{"formula": "In-Sb bond breaking by HF(aq) in InSb modeled as an InCl2(H2O)-SbH2 cluster", "case": "microsolvated by 3 extra waters, 1 mol/L etchant, metal binds the entering ligand first", "xc": "ωB97M-V/SMD//B3LYP-D4", "remark": "this method missed its lab check; the vibrations don't confirm a saddle; includes the metal's uptake of water; the metal may hold too few waters", "relative Gibbs energy of TS3 (In-Sb scission, 25 °C, separated reactants = 0) [kJ mol⁻¹]": 47.7}
{"formula": "the gas-phase dissociation OsMe3⁺ → OsMe2 + CH3⁺", "xc": "ωB97M-V//ωB97X-D3(BJ)", "remark": "not checked against measurements", "ΔE of dissociation at 0 K [eV]": 5.18}
{"formula": "amorphous InGaZnO4 surface at a coverage of 6.9 OH per nm²", "case": "surface O atom (bonded to Ga, and to Mo of the adsorbate; level with the adsorbate-free surface's top heavy atom) beside the adsorbed product of the step O-H* + MoO2Cl2 → O-MoO2Cl* + HCl, adsorption density 0.86 nm⁻²", "xc": "r²SCAN ΔSCF on r²SCAN+rVV10 geometries", "remark": "its lab check passed, but had no case like this; one small patch, and a learned potential made the glass; the surface is metastable, as it has a lower form; the product may have lower forms", "binding energy Eb of the oxygen 1s level with respect to the vacuum level of the surface without adsorbates (calibrated to one measured line) [eV]": 536.26, "O 1s CLS relative to the substrate component [eV]": 1.72, "initial-state component of the O 1s binding energy shift with respect to the substrate line [eV]": 1.37, "final-state relaxation term in BE(O 1s) − BE(substrate O 1s) [eV]": 0.35}
{"formula": "HBr(aq) + Zn(OH)(OZn(OH)(H2O)2)(H2O)2(aq) → ZnBr(OH)(H2O)2(aq) + Zn(OH)2(H2O)2(aq)", "case": "purely implicit solvation in pure water, undissociated molecules at 1 M", "xc": "LC-ωPBE-D3(BJ)/SMD//B3LYP-D4", "remark": "checked against only a few measurements", "G(products) − G(reactants) at 25 °C [kJ mol⁻¹]": -63.3}
{"formula": "amorphous indium-zinc oxide (1:5 In:Zn)", "case": "O atom (bonded to 4 Zn; 3.37 Å from the defect) at an O vacancy (charge +2; the missing O was bonded to 4 Zn; nearest metals Zn at 1.9 Å, Zn at 2.0 Å, Zn at 2.1 Å, Zn at 2.5 Å and Zn at 2.9 Å)", "xc": "HSE06 on r²SCAN geometries", "remark": "such values missed their lab check; a learned potential made the glass", "¹⁷O quadrupole coupling C_Q (eQV_zz/h) [MHz]": 2.87}
{"formula": "the reaction CH2NH2* → CH2NH* + H* on Si-terminated TiSi(210) (axes b < c < a)", "xc": "RPBE//rev-vdW-DF2", "barrier height from the adsorbed reactant to the transition state [eV]": 1.05}
{"formula": "O-vacancy defect near the interface of an amorphous SiO2 film on amorphous InGaZnO4", "case": "depth in a-InGaZnO4 = 0.7 Å, relative to interface 2", "xc": "HISS", "remark": "one site in one model; one charge is only metastable; the glass itself may hold the carrier; the same calculation in HSE06 missed its lab check", "+1/0 CTL referenced to the VBM of amorphous InGaZnO4 [eV]": 3.69}
{"formula": "Ge–H oxidation in GeH(SiH3)(OH)–H (SiGe cluster model) by H2O2(aq)", "case": "+3 explicit H2O, 1 M etchant, 1-step oxidation", "xc": "PBE0-D3(BJ)/SMD//B3LYP-D4", "remark": "this method missed its lab check; B3LYP-D4 and ωB97M-V disagree, so the saddle may be misplaced; ωB97M-V's barriers for Ge and SiGe are far above those from measured etch rates", "ΔG‡ at 25 °C (maximum rise in G from the reactants or any prior minimum) [kJ mol⁻¹]": 126.4, "log10 of the per-bond transition state theory rate in s⁻¹ at 25 °C in 1 M etchant": -9.4}
{"formula": "vapor-phase conversion of RhCl(CO)2 and Si2H6 into RhH(CO)2 and SiH3SiH2Cl by exchange of ligands", "xc": "transition-state theory with Eckart tunneling on CCSD(T)//ωB97X-D3(BJ)", "remark": "not checked against measurements; one step's saddle wasn't found in DFT; overstated, as the saddle lies below the reactants; the pair may be trapped as a complex; its basis overbinds saddles with such heavy atoms, so the barrier is probably too low", "log10(k∞/cm³ molecule⁻¹ s⁻¹) at 100 °C": -9.5, "log10(k∞/cm³ molecule⁻¹ s⁻¹) at 200 °C": -9.7, "log10(k∞/cm³ molecule⁻¹ s⁻¹) at 300 °C": -10.3, "log10(k∞/cm³ molecule⁻¹ s⁻¹) at 400 °C": -10.9}
{"formula": "amorphous silicon nitride with 20 at.% incorporated H (SiN:H, simulated as Si44N62H26)", "case": "one H2O molecule", "xc": "PBE0-D3(BJ) on r²SCAN+rVV10 geometries", "remark": "not checked against measurements; the glass is a bond-switching model; for the intact gas, which may also react with the glass; may be too low, as a cell with no path isn't counted; in some cells the gas reacts beyond the saddle", "median permeation activation energy EP (4 cells, maximum along the most favorable pathway through the glass, measured from the free gas) [eV]": 1.28, "activation energy for diffusion, from the most stable site to the top of the easiest path through the glass (median of 4 cells) [eV]": 1.99}
{"formula": "AlN", "sg": "P63mc", "case": "recoiling Al atom, wurtzite structure, bonded to 4 N, 192-atom cell at 0 K, kicked about 3° off the line of one of its bonds, towards that neighbour, 3° from pointing at a bonded neighbour, 108° from the c axis, on a line that passes 0.1 Å from the N atom 1.9 Å ahead, one trajectory after a recoil of 20.6 eV", "xc": "RPBE on r²SCAN geometries", "remark": "not checked against measurements", "maximum potential energy along the trajectory relative to the perfect crystal [eV]": 15.20}
{"formula": "gaseous CrO(OH)", "case": "name: hydroxooxochromium", "xc": "B2GP-PLYP-D3(BJ)//ωB97X-D3(BJ)", "remark": "not checked against measurements", "EA_adiab [eV]": 1.11}